First-principles data

We ran r²SCAN+rVV10 on a C atom (in C2H3O2; bonded to 2 O and C) of reacted acetic acid (split into C2H3O2 (on Y) and H (on O)) on hydroxylated (111) surface of bixbyite-type Y2O3 with a bridging OH coverage of 3.1 nm⁻² (coverage 0.52 per nm²) (remark: other products may be lower) and found that its minimum C–O bond length is 1.25 Å, its distance from C to its farthest bonded O neighbor is 1.27 Å, its C–C bond length is 1.51 Å and its vertical distance above the highest heavy atom of the adsorbate-free surface is 1.0 Å.
We ran r²SCAN+rVV10 on a C atom (bonded to 2 O and C, and to O of the surface) of intact adsorbed acetic acid on hydroxylated hexagonal La2O3(0001), with 10.0 OH per nm² (coverage 0.83 per nm²) (remark: one of several forms of this termination; the surface is metastable, as it has a lower form; at best metastable, as a reacted form is lower; a bond of the surface opens) and found that its minimum C–O bond length is 1.33 Å, its distance from C to its farthest bonded O neighbor is 1.37 Å, its C–C bond length is 1.53 Å, its d(C–O_surf) is 1.54 Å and its vertical distance above the highest heavy atom of the adsorbate-free surface is 1.1 Å.
We ran r²SCAN+rVV10 on a C atom (bonded to 2 O, and to Ge of the surface) of intact adsorbed CO2 on bare Si0.5Ge0.5(100), with buckled dimers (p(2×2)) (coverage 0.82 per nm²) (remark: one random arrangement of the alloy) and found that its minimum C–O bond length is 1.18 Å, its distance from C to its farthest bonded O neighbor is 1.37 Å, its d(C–Ge_surf) is 2.08 Å and its vertical distance above the highest heavy atom of the adsorbate-free surface is 1.4 Å.